## Bi3SbTe6 in Pm
SCAN results
computed Eg (direct): 0.372 eV

## TaNbN2 in P-3m1, cell parameters taken from TaMoN2
DFT (PBE) results
⟨dNN⟩: 2.204 Å
mean Nb-site bond distance (CN = 6): 2.214 Å

## rock-salt SiC in Fm-3m, +3% biaxial strain in the (001) plane, other dimensions held
DFT (PBEsol) results
⟨dNN⟩: 2.018 Å
shortest C–neighbor distance in the first coordination shell: 2.018 Å
distance from C to its farthest first-shell neighbor: 2.079 Å

## Hg2SeTe in P-4m2, -1.5% uniaxial strain along [001]
Stillinger-Weber (force field) results
E_strained − E_unstrained: 0.718 meV per atom
σ (uniaxial, tension positive): -0.492 GPa

## InAlO3 in P63/mmc, pressurized to 4.5 GPa
PBE+D3 results
atomic volume: 11 Å3/atom

## GeSiO4 in P321
SCAN results
computed Eg (direct): 4.535 eV

## VSe2 (vanadium(IV) selenide) in P-3m1, +2.25% isotropic strain within the (0001) plane
PBE+D3(BJ) results
atomic volume: 19 Å3/atom

## Zr3Ag in Pm-3m, -0.5% isotropic strain within the (001) plane
revPBE results
N(E) within ~0.2 eV of EF: 1.400 states/eV per atom
⟨vF⟩: 2.622 10⁵ m/s
E_strained − E_unstrained: 0.474 meV per atom
direction-averaged in-plane stress σip (positive for tension): -0.522 GPa

## Cu2GaInSe4 in I-4, -1.2% isotropic strain within the (001) plane
PET-OMat-S (machine-learned potential) results
atomic volume: 24 Å3/atom

## SnSi5C6 in Cm
TPSS results
electron effective mass m*: 0.39 mₑ

## PbZnSSe in Pmm2
PET-OMat-S (machine-learned potential) results
remark: without LO-TO splitting
highest-frequency Γ mode without LO–TO splitting: 306 cm-1

## AuNiSnBi in P3m1
DFT (PBE) results
N(E) within ~0.2 eV of EF: 0.517 states/eV per atom

## TiSe2 (titanium(IV) selenide), two-dimensional crystal, in-plane εxx = εyy = +3%
DFT (PBE) results
N(E) within ~0.2 eV of EF: 0.230 states/eV per atom

## bcc elemental rubidium
revPBE results
N(E) within ~0.2 eV of EF: 0.739 states/eV per atom
⟨vF⟩: 8.471 10⁵ m/s
direction-averaged Drude plasma frequency: 4.376 eV
(ρλ)_avg over directions: 22.81 10⁻¹⁶ Ω m²
observed: plasma energy 3.65 eV (from optical plasma edge, core polarisation neglected)

## Sc2GaN3 in P-3m1
DFT (PBEsol) results
atomic volume: 11 Å3/atom

## AgPt3B in P6/mmm
PW91 results
N(E) within ~0.2 eV of EF: 0.352 states/eV per atom